{"formula": "As₂B₂Ga₂PSb", "sg": "P2", "xc": "r2SCAN meta-GGA", "calculated density [g/cm³]": 5.185, "nearest-neighbor distance averaged over all atoms [Å]": 2.201, "cell parameter a [Å]": 5.221, "lattice constant b [Å]": 5.430, "unit cell dimension c [Å]": 5.238, "interaxial angle β in the conventional cell [°]": 90.71}